First-principles data

r2SCAN+rVV10 gives the band of the O-H stretch of OH bonded to Si (one mode per cell) at the reacting site before the step O-H* + SiMe3(NMe2) → O-SiMe3* + HNMe2 on dried amorphous SiO2, with strained, exposed Si and 1.4 free OH per nm² (1.5 nm² cell) (remark: such values missed their lab check in r2SCAN+rVV10; one small patch, and a learned potential made the glass) a harm. freq. of 3845 cm-1, an anharmonicity-corrected wavenumber (Morse model) of 3660 cm-1 and a harmonic vibrational frequency upon H-to-D isotopic substitution of 2800 cm-1.

r2SCAN+rVV10 predicts that the band of the bend of SiH bonded to three Si (4 modes per cell) at the reacting site after the step SiH2Cl* → SiH* + HCl(g) (at two bonded surface atoms (Si-SiH2Cl and Si-H)) on otherwise H-terminated Si(110) (1.3 nm² cell) (remark: the product may have lower forms) has an ω$_{harm}$ (intensity-weighted mean) of 624 cm-1 and a harmonic vibrational frequency upon H-to-D isotopic substitution of 469 cm-1.

rev-vdW-DF2 gives the band of the Al-O stretch of OH bonded to two Al (one mode per cell) at the reacting site after the step O-H* + MoCl5 → O-MoCl4* + HCl on hydroxylated α-Al$_{2}$O$_{3}$(0001) with a bridging OH density of 15.3 nm⁻² (1.4 nm² cell) (remark: such values missed their lab check in r2SCAN+rVV10; the product may have lower forms; less sure, as it couples to atoms that were held) a harm. freq. of 699 cm-1.

DFT-PBEsol predicts that the band of the rock of NH2 bonded to Si (mixed with the bend of NH bonded to two Si; 7 modes per cell) at the reacting site before the step N-MoF5* + N2H4 → N-MoF4(NHNH2)* + HF (earlier: MoF6 binds at N-H and loses F as HF; one surface proton had also moved) on β-Si3N4(0001) with 6.0 NH2 and 6.0 NH per nm² (1.5 nm² cell) (remark: such values missed their lab check in r2SCAN+rVV10; less sure, as it couples to atoms that were held) has an ω$_{harm}$ (intensity-weighted mean) of 832 cm-1.

DFT-PBEsol gives the band of the skeletal bend at Mo bonded to Cl and three O (mixed with the skeletal bend at In bonded to six O; 3 modes per cell) at the reacting site after the step O-H* + MoO2Cl2 → O-MoO2Cl* + HCl on In$_{2}$O$_{3}$(111) (bixbyite, hydroxylated, 3.4 bridging OH/nm²) (1.8 nm² cell) (remark: such values missed their lab check in r2SCAN+rVV10; noisy force constants; the product may have lower forms) an ω$_{harm}$ (intensity-weighted mean) of 330 cm-1.

r2SCAN+rVV10 gives the band of the antisymmetric N-H stretch of NH2 bonded to N and Ru (one mode per cell) at the reacting site after the step N2H4 → NHNH2* + H* (N2H4 dissociates at a bond to H) on bare Ru(0001) surface (1.0 nm² cell) (remark: such values missed their lab check in r2SCAN+rVV10; the product may have lower forms) a harm. freq. of 3445 cm-1, an anharmonicity-corrected wavenumber (Morse model) of 3273 cm-1 and a harmonic vibrational frequency upon H-to-D isotopic substitution of 2547 cm-1.

ωB97X-D3(BJ) gives gaseous GeClI⁺ (doublet, cation of: chloroiodogermylene) a harmonic wavenumber of normal mode 1 of 3 in order of increasing frequency of 104 cm-1, a harmonic wavenumber of normal mode 2 of 3 in order of increasing frequency of 253 cm-1 and a harmonic wavenumber of normal mode 3 of 3 in order of increasing frequency of 490 cm-1.

rev-vdW-DF2 gives the band of the O-H stretch of hydrogen-bonded OH2 bonded to Al (the 6th highest in wavenumber of 6 such; one mode per cell) on AlN(0001) with OH and H$_{2}$O coadsorbed in a 3:1 ratio and occupying all top-layer Al sites (1.0 nm² cell) (remark: the slab has an unscreened polarization field) a harm. freq. of 2490 cm-1.

RPBE at r2SCAN's lattice gives N at the O position neighboring N at the O position in IGZO (space group P2/m, monoclinic) (Ga and Zn ordered in rows, charge +1, Ci but nearly C2h symmetry, local vibrational mode: the highest of 3 found about its light atoms, mainly a stretch of N-N) (remark: its lab check passed, but had no case like this; the defect has a further local mode, which wasn't calculated) a harm. freq. of 1003 cm-1.

r2SCAN+rVV10 predicts that the band of the antisymmetric deformation of CH3 bonded to N (4 modes per cell) at the reacting site after the step Ge-H* + SiMe3(NMe2) → Ge-NMe2* + SiHMe3 on Ge(100)-(2×1):H with one H bonded to each Ge of every dimer (1.3 nm² cell) (remark: the product may have lower forms) has an ω$_{harm}$ (intensity-weighted mean) of 1473 cm-1 and a harmonic vibrational frequency upon H-to-D isotopic substitution of 1061 cm-1.

HSE06 at r2SCAN's lattice gives a H interstitial defect neighboring Ti at the Hf position in monoclinic hafnium oxide (space group P2$_{1}$/c, monoclinic) (charge +1, C1 symmetry, local vibrational mode: the highest of 2, mainly a stretch of O-H) a harm. freq. of 3673 cm-1.

PBEsol at r2SCAN's lattice gives a vacancy of Si next to interstitial H in zinc-blende SiGe (space group F-43m) (an ordered alloy, charge 0, Cs symmetry, local vibrational mode: the 2nd highest of 3, a bend or wag of H across its bond to Ge) a harmonic vibrational frequency (64-site supercell, single k-point) of 520 cm-1.

PBEsol at r2SCAN's lattice predicts that a H interstitial defect neighboring B at the Mg position in periclase (magnesium oxide) (charge +2, Cs symmetry, local vibrational mode: the highest of 7, mainly a stretch of O-H) has a harm. freq. of 3330 cm-1.

RPBE at r2SCAN's lattice predicts that a H interstitial defect neighboring Mg at the Zr position in monoclinic zirconia (charge -1, C1 symmetry, local vibrational mode: the 2nd highest of 2, a bend or wag of H across its bond to O) has a harm. freq. of 1133 cm-1.